diffusion of Al along the Σ11 (332)[1-10] symmetric tilt GB in fcc Cu / RPBE (remark: the same calculation in r2SCAN missed its lab check; may depend on the cell's width) / migration barrier of the Al interstitial or interstitialcy (along [11-3]): 1.06 eV